Calculated properties

We ran r²SCAN on the (001) LaNi₂Ge₂ surface (I4/mmm) (top layer half a layer of La, then Ge) and found that its tensile surface stress τ averaged over in-plane directions is 1.2 N/m.
When the (11-20) surface of Li2Pt (P6/mmm) (ending in half a plane of Li2Pt over Li2Pt) is calculated with r²SCAN, the tensile surface stress τ averaged over in-plane directions is 0.5 N/m.
We ran r²SCAN on the (001) ThCr2Si2-type BaCo₂As₂ surface (I4/mmm) (top layer half a layer of Ba, then As) and found that its tensile surface stress τ averaged over in-plane directions is 0.8 N/m.
When the (100) surface of CuSe2 (Pnnm) (ending in Se over Cu) is calculated with r²SCAN, the tensile surface stress τ averaged over in-plane directions is 1.1 N/m.
We ran r²SCAN on the (101̄4) ScTiN₂ surface (R3̄m) (top layer ScTiN₂, then ScTiN₂) and found that its tensile surface stress τ averaged over in-plane directions is 3.5 N/m.
When the (114̄) Sc₃MgIn₂ surface (C2/m) (top layer Sc₃MgIn₂, then Sc₃MgIn₂) is calculated with r²SCAN, the tensile surface stress τ averaged over in-plane directions is 0.9 N/m.
We ran r²SCAN+rVV10 on the (101) surface of SmSbTe (P4/nmm) (ending in Te over Sb) and found that its tensile surface stress τ averaged over in-plane directions is 1.4 N/m.
When the (001) MnCo₃Ga₄ surface (P4/mmm) (top layer half a layer of Mn, then Ga) is calculated with r²SCAN, the tensile surface stress τ averaged over in-plane directions is 1.6 N/m.
We ran r²SCAN+U on the (010) surface of RbMnO2 (P-1) (ending in Rb over Rb and 3 O) and found that its tensile surface stress τ averaged over in-plane directions is 0.2 N/m.
We ran r²SCAN+rVV10 on the (100) surface of C28H28CdCl2N8 (P-1) (ending in half a plane of H over CH, CH (out of C2H3Cl), C (out of 3 C), H, C, CH, 2 C (out of 3 C), CH2Cl (out of C2H3Cl), H, H, H, C2N2, half a plane of H and H) and found that its tensile surface stress τ averaged over in-plane directions is 0.0 N/m.
When the (001) surface of Ba2Cd(BO3)2 (C2/m) (ending in Ba over 2 O) is calculated with r²SCAN, the tensile surface stress τ averaged over in-plane directions is 0.2 N/m.
We ran r²SCAN+rVV10 on the (101) BiOS surface (I4/mmm) (top layer Bi, then O) and found that its tensile surface stress τ averaged over in-plane directions is 1.5 N/m.
We ran r²SCAN+rVV10 on the (010) surface of Ba2SnTe5 (Pnma) (ending in half a plane of SnTe over Te) and found that its tensile surface stress τ averaged over in-plane directions is 0.6 N/m.
We ran r²SCAN on the (100) Ca₃Ag₄Ge₄ surface (Immm) (top layer Ca₃Ag₄Ge₄, then Ca₃Ag₄Ge₄) and found that its tensile surface stress τ averaged over in-plane directions is 0.4 N/m.
When the (0001) Na₂MgSn surface (P6₃/mmc) (top layer Na, then MgSn) is calculated with r²SCAN, the tensile surface stress τ averaged over in-plane directions is 0.4 N/m.
When the (100) cubic Laves phase EuPt₂ surface (top layer half a layer of Eu, then 2 Pt) is calculated with r²SCAN, the tensile surface stress τ averaged over in-plane directions is 1.4 N/m.
We ran r²SCAN+rVV10 on the (011) PrYbSe₃ surface (Cmcm) (top layer Se, then Se, Se and Pr₂Yb₂) and found that its tensile surface stress τ averaged over in-plane directions is 1.1 N/m.
We ran r²SCAN on the (111) antiperovskite Fe₃RhN surface (top layer half a layer of N, then Fe₃Rh) and found that its tensile surface stress τ averaged over in-plane directions is 2.1 N/m.
We ran r²SCAN+rVV10 on the (100) BaSc₂Bi₂S surface (P4/mmm) (top layer half a layer of ScBi₂, then BaScS) and found that its tensile surface stress τ averaged over in-plane directions is 0.9 N/m.
We ran r²SCAN on the (101) Sc₃As₂ surface (Pnma) (top layer Sc, then Sc and ScAs₂) and found that its tensile surface stress τ averaged over in-plane directions is 0.6 N/m.
When the (130) surface of Sr2MgBiSb (Cmc21) (ending in Sr over Mg) is calculated with r²SCAN+rVV10, the tensile surface stress τ averaged over in-plane directions is 0.3 N/m.
When the (001) Hf₂ZrN₄ surface (Cmcm) (top layer half a layer of ZrN, then N) is calculated with r²SCAN, the tensile surface stress τ averaged over in-plane directions is -3.8 N/m.
We ran r²SCAN+rVV10 on the (10-11) surface of YbMg2Bi2 (P-3m1) (ending in Mg over Bi) and found that its tensile surface stress τ averaged over in-plane directions is 0.4 N/m.
When the (210) surface of rock-salt HgSe (Fm-3m) (ending in HgSe over HgSe) is calculated with r²SCAN, the tensile surface stress τ averaged over in-plane directions is -0.1 N/m.